{"formula": "unsupported (001) nanosheet comprising 2 cationic layers of m-HfO2 (P21/c)", "case": "in-plane lattice relaxed, with areas as cut, bare", "xc": "PBEsol on r²SCAN+rVV10 geometries", "remark": "not checked against measurements; the film left that phase as it relaxed, and what it became depends on the search", "slab energy in excess of the bulk crystal divided by the total area of both surfaces [J/m^2]": 0.849, "total energy relative to the bulk m-phase (P21/c) [meV per cation]": 698.9, "magnitude of the vacuum potential step across the slab [eV]": 0.00}
{"formula": "*CH3CHCHC → *CH2CHCHC + *H on Al3Ti(110) (Al-terminated)", "xc": "optB88-vdW//rev-vdW-DF2", "remark": "the same calculation in rev-vdW-DF2 missed its lab check", "activation barrier relative to the adsorbed reactant [eV]": 1.20}
{"formula": "model 2 of the SiO2/Si(001) interface", "case": "Si dangling bond (backed by three Si, a centre of the Pb family) near the interface, 1.2 Å into the Si from interface 2, total charge 0, reaction: Si-H + H2O → Si-OH + H2", "xc": "r²SCAN + transition-state theory with a kT/h prefactor", "remark": "one path at one site in one model; a route with other bond changes is lower; not checked against measurements", "log10 of the forward rate constant (s⁻¹) from the ZPE-corrected barrier at 125 °C": -8.1, "log10 of the forward rate constant (s⁻¹) from the ZPE-corrected barrier at 400 °C": 0.7, "decadic logarithm of the ZPVE-corrected rate constant of the reverse reaction in s⁻¹ at 125 °C": -13.8, "decadic logarithm of the ZPVE-corrected rate constant of the reverse reaction in s⁻¹ at 400 °C": -2.7}
{"formula": "gas-phase reaction Al(CH3)3 → Al(CH2)(CH3) + CH4", "xc": "CCSD(T)//PBE0-D3(BJ)", "remark": "not checked against measurements", "reaction enthalpy ΔrH at T = 298 K [kJ/mol]": 253.8}
{"formula": "an intermediate of the gas-phase protolysis SiH3N(CH3)2 + HI → SiH3I + HN(CH3)2", "case": "singlet, whose only reacting bonds are the old Si-N and the new H-N", "xc": "r²SCAN-D4//ωB97X-D3(BJ)", "remark": "not checked against measurements", "H_rel (298 K, separated reactants as zero) [kJ/mol]": -41.8}
{"formula": "one Ta atom on defect-free freestanding single-layer GaSe", "xc": "RPBE on r²SCAN+rVV10 geometries", "remark": "not checked against measurements; a trap on the path costs more to leave; the highest hop lies on one face, not in the crossing", "permeation barrier across the sheet, referenced to the landing site [eV]": 0.08}
{"formula": "diamond cubic Si", "sg": "Fd-3m", "case": "Fe on Si's site, charge 0, spin 2, about Cs symmetry", "xc": "DD-PBE0 on HSE06 geometries", "sum of Fe atomic spin populations [electrons]": 3.32, "sum of Si atomic spin populations [electrons]": 0.68}
{"formula": "polar orthorhombic HfO2 doped with 6.25% Sc (cation-site basis) with both compensating (1.56%) and uncompensated (3.12%) vacancies on the O sites", "case": "stress-free, one quasi-random Hf30Sc2O61 cell, uniform polarization reversal with the polar and spacer layers swapping roles", "xc": "r2SCAN meta-GGA", "remark": "not checked against measurements", "reaction energy of polarization switching, E_final − E_initial, without dopant rearrangement [meV per formula unit]": 22.4, "spontaneous polarization Ps (half the switched charge along c) [μC/cm²]": 51.6}
{"formula": "Si–Ar pair (neutral atoms, isolated)", "case": "lowest electronic state found, relative to the separate atoms", "xc": "scalar-relativistic r²SCAN", "remark": "not checked against measurements", "pair potential V(r) at r = 1.6 Å [eV]": 6.594, "pair potential V(r) at r = 1.8 Å [eV]": 2.935, "pair potential V(r) at r = 2 Å [eV]": 1.305, "pair potential V(r) at r = 2.2 Å [eV]": 0.559, "pair potential V(r) at r = 2.4 Å [eV]": 0.212, "pair potential V(r) at r = 2.6 Å [eV]": 0.051}
{"formula": "H–F pair (neutral atoms, isolated)", "case": "lowest electronic state found, relative to the separate atoms", "xc": "scalar-relativistic LDA", "remark": "not checked against measurements", "pair potential V(r) at r = 0.05 Å [eV]": 1930.8, "pair potential V(r) at r = 0.07 Å [eV]": 1246.1, "pair potential V(r) at r = 0.1 Å [eV]": 759.1, "pair potential V(r) at r = 0.125 Å [eV]": 543.7, "pair potential V(r) at r = 0.15 Å [eV]": 405.6, "pair potential V(r) at r = 0.2 Å [eV]": 241.0}
{"formula": "Lu-substituted Al0.67Sc0.33N in the rocksalt structure (Lu cation-site fraction 2.08%)", "case": "stress-free, one quasi-random Al31Sc16LuN48 cell", "xc": "HSE06 on r²SCAN+rVV10 geometries", "remark": "not checked against measurements", "highest occupied level relative to that of the wurtzite phase, aligned at the anions [eV]": 1.21, "ΔCBM vs. wurtzite, anion alignment [eV]": -1.08}
{"formula": "YIrSi", "sg": "Pnma, no. 62", "case": "r2SCAN structure, axes b < a < c", "xc": "LAK", "resistivity–mean free path product for transport along a, constant-λ approximation [×10⁻¹⁶ Ω m²]": 41.0, "ρ₀λ product along b (constant mean free path approximation) [×10⁻¹⁶ Ω m²]": 22.0, "c-axis ρ₀λ figure of merit in the constant-mean-free-path approximation [×10⁻¹⁶ Ω m²]": 31.3, "ρλ product (constant mean free path, from the direction-averaged conductivity) [×10⁻¹⁶ Ω m²]": 29.5}